Ba<sub>2</sub>MnN<sub>4</sub> (Fmmm, No. 69) | r2SCAN meta-GGA | atomic volume: 15.6 Å^3/atom